Calculated properties

reaction Al(CH3CH(CH2)CH3)3* → Al(CH3CH(CH2)CH3)2* + CH3CH(CH2)CH3* on Al/Ni-terminated NiAl(110) precovered with 1.8 dmap per nm², 1.64 nm² cell, dmap: 1-dimethylamino-2-propoxide by r2SCAN+rVV10//rev-vdW-DF2 (remark: the same calculation in rev-vdW-DF2 missed its lab check on clean surfaces' barriers; the layer rearranges into a higher form than its reference, and a lower one may exist; the search may have missed a lower arrangement of the layer; any barrier to entering the layer is left out) => energy of the transition state relative to the gas-phase reactant -0.26 eV
cubic SrTiO3 (Pm-3m) doped with Nb on 12.5% of the Ti sites (2.1×10²¹ cm⁻³), periodic array of neutral dopants, at the undoped r2SCAN lattice, no spin-orbit coupling by HSE06 on r2SCAN geometries (remark: this method missed its lab check; forms that distort the whole host were lower) => calculated change in the band gap (undoped host with as many electrons in jellium) 0.125 eV, optical effective mass (undoped host with as many electrons in jellium) 0.715 m_e, unscreened plasma energy (undoped host with as many electrons in jellium) 2.01 eV
amorphous In-Zn oxide (In:Zn = 1:5), Zn atom (bonded to 4 O; 3.82 Å from the defect) at interstitial H (charge -1; as a hydroxyl; nearest metals Zn at 2.2 Å, Zn at 2.3 Å, Zn at 2.4 Å, Zn at 2.4 Å and Zn at 2.5 Å) by LAK on r2SCAN geometries (remark: such values missed their lab check; a learned potential made the glass; metals trap two of the electrons, and in HSE06 such forms are almost never as stable as charge +1; includes a lasting rearrangement of the glass) => quadrupole coupling C_Q of ⁶⁷Zn 23.5 MHz
unsupported slab model of β-Ga2O3(100) built from 6 cation layers of the C2/m crystal, indexed on a 12.2 × 3.0 × 5.8 Å cell, 2×1 cell, bare, doped with 1 Si for Ga and 1 N for O per 35 Å² cell, dopants in the outermost cation layer by r2SCAN on r2SCAN+rVV10 geometries (remark: not checked against measurements) => solution energy (taking up α-cristobalite and NH3 and giving off β-Ga2O3 and H2O) 2.364 eV per Si, change on doping in the vacuum-level step (face near the dopants minus far face) 0.61 eV
O/Mo(110) (2×1), 0.5 ML in threefold hollow sites, band of the antisymmetric Mo-O stretch of O bonded to three Mo and Si (the higher in wavenumber of 2 such; one mode per cell) at the reacting site after the step SiMe3(NMe2) → SiMe3* + NMe2*, 1.1 nm² cell by PBEsol (remark: the product may have lower forms) => mean length of the stretching bonds 2.131 Å
the reaction N2H4* → 2 NH2* on Ir(211) precovered with 1.6 hfac per nm², 1.82 nm² cell, hfac: hexafluoroacetylacetonate by rev-vdW-DF2 (remark: this method missed its lab check on clean surfaces' barriers; the clean surface's cell may differ in width) => energy of the transition state less that on the clean surface, both relative to the gas -0.61 eV
wurtzite GaN in P63mc, no. 186, complex of the Ga vacancy and substitutional Mn on the Ga site, charge +1, spin 2, about C1 symmetry by HSE06 (remark: a state with opposed spins is lower; the ground state is unsure) => net spin on all the Ga atoms 0.06 electrons, net spin on all the Mn atoms 2.19 electrons, net spin on all the N atoms 1.75 electrons
Ti5Si3 in P63/mcm, no. 193, Ar trapped at a vacancy of Ti, the lowest of the inequivalent Ti sites, Ar next to 5 Ti and 3 Si, including the vacancy's formation, Ar taken from Ar gas, removed Ti referred to the pure element by r²SCAN (remark: not checked against measurements) => solution energy (without zero-point energy) 6.85 eV, solution energy (with zero-point energy) 6.89 eV
Si(110):H (1 H per top Si) + 3.2 HCl/nm², recoil ejection of SiHCl2 from the surface, kick along the outward normal to the group SiHCl2 as a whole, which has 1 Si-Si bond to the surface and whose Si lies 1.43 Å below the highest atom, 1.25 nm² cell at 0 K by HSE06 on r2SCAN geometries (remark: the same calculation in r2SCAN missed its lab check on differences between elements' cohesive energies) => frozen-atom removal energy (to take neutral SiHCl2 far away with every atom frozen) 2.80 eV
indium gallium oxide (amorphous, 2 In per 1 Ga), O atom (bonded to 4 In; 3.61 Å from the defect) at interstitial H (charge +1; as a hydroxyl; nearest metals Ga at 2.4 Å, Ga at 2.4 Å, Ga at 2.4 Å, In at 2.8 Å and In at 2.9 Å) by r²SCAN (remark: such values missed their lab check; a learned potential made the glass; the sign means little, as η is near 1) => quadrupole coupling C_Q of ¹⁷O 2.07 MHz, field-gradient asymmetry η 0.96
GeSe (amorphous), reaction Ge-Ge + CH3OH → Ge-OCH3 + H-Ge of one molecule with one Ge-Ge bond, at one 2.52 Å bond picked for a low transition state and for a low product, with the attacked Ge bonded to 3 Se and 1 Ge, and the leaving Ge to 2 Se and 2 Ge at angles of 96°, 102° and 140° to the bond by PBE0-D3(BJ) on r2SCAN+rVV10 geometries (remark: the same calculation in r2SCAN+rVV10 missed its lab check on reaction energies; a learned potential made the glass) => reaction energy (from the free gas and the empty glass, negative if favourable) 0.63 eV
bare GaAs(110), reaction SbH3(g) → SbH2* + H* (dissociative adsorption; SbH2 goes to the Ga atom and H to the As atom) at two bonded surface atoms (bare Ga and bare As), 1.35 nm² cell by r2SCAN+rVV10 => Bader charge of the reacting As atom at the transition state -0.50 e, Bader charge of the reacting Ga atom at the transition state 0.67 e, Bader charge of the reacting Sb atom at the transition state 0.65 e, Bader charge of the reacting H atom at the transition state -0.22 e
Ge in Fd-3m, no. 227, interstitial Li at the Lomer edge dislocation, Burgers vector 1/2⟨110⟩, line along ⟨110⟩, glide plane (001), core structure: 5/7 ring, one defect per 16.1 Å of line by r²SCAN (remark: this method missed its lab check in Si; the clean dislocation would itself be charged; the crystal between the cell's cores is strongly sheared) => binding energy to the dislocation (positive if they attract, charge +1) 0.35 eV
HO2⁻ oxidation of the Si–C bond of the low-k organosilicate model cluster Si(OH)F2–CH3 in water, 3 further explicit waters, etchant at 1 mol/L, multistep oxidation by PBE0-D3(BJ)/SMD//B3LYP-D4 (remark: this method missed its lab check) => Gibbs energy barrier at 25 °C (largest rise from the reactants or any minimum reached first) 100.9 kJ/mol, log10 of the Eyring rate per bond in s⁻¹ (25 °C, 1 mol/L of etchant) -4.9
indium gallium oxide (amorphous, 1 In per 5 Ga), O atom (bonded to 1 In and 2 Ga; 2.58 Å from the defect) at an O vacancy holding one H (charge +1; as H on metal; the missing O was bonded to 1 In and 2 Ga; nearest metals Ga at 1.8 Å, In at 2.3 Å, Ga at 3.0 Å, Ga at 3.6 Å and Ga at 3.7 Å) by HSE06 on r2SCAN geometries (remark: such values missed their lab check; a learned potential made the glass; includes a lasting rearrangement of the glass) => quadrupole coupling C_Q of ¹⁷O 2.56 MHz
gaseous SiMe2Ph, name: dimethyl(phenyl)silicon by G0W0@ωB97X-D3(BJ)//ωB97X-D3(BJ) (remark: not checked against measurements) => binding energy of occupied level 19 (counted from the highest, with levels of like energy grouped) 23.4 eV, binding energy of occupied level 20 (counted from the highest, with levels of like energy grouped) 26.2 eV
bixbyite In2O3, substitutional Os on the In site, charge +1, spin 1, on the In site with 6 O at a mean 2.18 Å, about Ci symmetry, nucleus: In with 6 O at 2.13 to 2.24 Å, 3.36 Å from the atom with the most spin, mean of 2 alike by PBEsol on HSE06 geometries (remark: rough, as it's sensitive to the k-mesh; the isotropic part lacks core polarization) => isotropic ¹¹⁵In hyperfine coupling a -69.0 MHz, axial ¹¹⁵In hyperfine coupling b (A∥ = a + 2b) 1.35 MHz
hydroxylated α-Al2O3(0001) (15.3 bridging OH/nm²), ordered monolayer of the silanetriol C6H7F9O3Si (O-H* + R-Si(OH)3 → O-Si(OH)2R* + H2O, R = 1H,1H,2H,2H-perfluorohexyl), 3.41 molecules per nm², 2 per cell by r2SCAN+rVV10 on rev-vdW-DF2 geometries (remark: not checked against measurements; the silanes aren't cross-linked) => reaction energy per molecule (from the uncoated surface and the gas, negative if favourable) -0.93 eV
aqueous [Hg(SO4)2(H2O)4]²⁻, octahedral, singlet, ligand bound by 2 sulfuryl O; ligand, in any protonation state: sulfate by ωB97M-V/SMD//B3LYP-D4 with no outer waters => lowest Wiberg bond order from Hg to the ligand's sulfuryl O 0.15, highest Wiberg bond order from Hg to the ligand's sulfuryl O 0.16, lowest Wiberg bond order from Hg to water 0.10, highest Wiberg bond order from Hg to water 0.12
amorphous In-Zn oxide (In:Zn = 1:3), O atom (neighbours Zn at 1.91 Å (which has 4 O), Zn at 1.94 Å (3 O), Zn at 2.00 Å (3 O), In at 2.16 Å (5 O); 2.59 Å from the defect) at an O vacancy holding one H (charge +1; as H on metal; the missing O was bonded to 1 In and 3 Zn; nearest metals Zn at 2.0 Å, Zn at 2.1 Å, In at 2.4 Å, Zn at 2.8 Å and Zn at 3.4 Å) by LAK on r2SCAN geometries (remark: such values missed their lab check; a learned potential made the glass) => quadrupole coupling C_Q of ¹⁷O -1.47 MHz, field-gradient asymmetry η 0.80
alpha-quartz SiO2 in P3221, As on Si's site next to Ga on Si's site, charge -1, spin 1/2, about C1 symmetry, nucleus: O with 2 Si at 1.60 to 1.61 Å, 4.21 Å from the atom with the most spin by PBEsol on HSE06 geometries (remark: this charge is never the stable one) => isotropic ¹⁷O hyperfine coupling a -7.28 MHz, axial ¹⁷O hyperfine coupling b (A∥ = a + 2b) -2.35 MHz, quadrupole coupling eQVzz/h of ¹⁷O -4.60 MHz, net spin on the atom (in its Voronoi cell) 0.014 electrons
a (110) superlattice of perovskite SrTiO3 and SrZrO3, 3 and 1 cation planes in turn, stress-free by r2SCAN+rVV10 (remark: not checked against measurements) => energy relative to 0.75 perovskite SrTiO3 + 0.25 perovskite SrZrO3 80.4 meV per formula unit
amorphous phase of In-Ga-Zn-O with 4:1:1 cation stoichiometry, In atom (with a share of the trapped electrons; neighbours O at 2.07, 2.21, 2.21, 2.38 and 2.42 Å; nearest metal Ga at 2.86 Å; 1.81 Å from the defect) at an O vacancy with one H 3.7 Å away (charge -1; as H on metal; the missing O was bonded to 4 In; the metals nearest to the vacant site are Ga at 1.7 Å, In at 1.7 Å, In at 1.8 Å, In at 3.2 Å and Zn at 3.6 Å) by LAK ΔSCF on r2SCAN geometries (remark: not checked against measurements; a learned potential made the glass; it may ionize in a larger cell; metals trap two of the electrons, and in HSE06 such forms are almost never as stable as charge +1; without the cell's charged background, about 0.2 eV higher per unit of positive charge) => core-level In 3d binding-energy shift (relative to its element's mean in the defect-free film) -0.14 eV
zinc-blende InP in F-43m, Cd on In's site next to S on P's site, charge 0, atom: P with 1 Cd at 2.52 Å and 3 In at 2.53 to 2.54 Å, 2.5 Å from the defect by r²SCAN => Bader charge of P (ground state) -0.81 e, change in the Bader charge of P (from the perfect crystal) 0.01 e